hybrid DFT (HSE06) gives a Hf-for-Sc substitution in orthorhombic GePt5Sc2 in Pbam (1 in every 8 substituted) a substitution energy of 0.7 eV. hybrid DFT (HSE06) predicts that the (010) orthorhombic O8TiVW2 surface in Imm2 (10.1 Å thick film) has a theoretical band-gap energy of 0.0 eV. hybrid DFT (HSE06) predicts that the (100) surface of Co3B in Pnma (12.7 Å film) (remark: doubtful: it includes the strain energy of another functional's geometry) has a surface energy γ of 2.0 J m⁻². hybrid DFT (HSE06) predicts that the (100) orthorhombic BPdPt2 surface in Cmcm (8.4 Å thick film) (remark: doubtful: it includes the strain energy of another functional's geometry) has a surface energy γ of 1.7 J m⁻².